Computed values

| Compound | System | Theory | Solid solubility of the Mg compound in the host [%] | Proportion of host dissolved in the neighbouring rock salt (RS) phase [%] | Dilute-limit free energy of solution per solute formula unit, excluding mixing entropy [meV] |
|---|---|---|---|---|---|
| 2H-ZnS | lattices: solute 203 host 501, kelvin: 1200 | lattice Monte Carlo | 6.3 | 0.3 | 300 |